N8Si5Sr2 in Pmn21 by r2SCAN meta-GGA -> highest infrared-active longitudinal optical mode frequency 1182 cm-1
CuI2O6 in P21 by r2SCAN and HSE06 -> highest infrared-active longitudinal optical mode frequency 826 cm-1
O13Sr2Ti6 in C2/m by r2SCAN+U and HSE06 -> highest infrared-active longitudinal optical mode frequency 920 cm-1
CaMgS8Sc4 in R3m by r2SCAN meta-GGA -> highest infrared-active longitudinal optical mode frequency 412 cm-1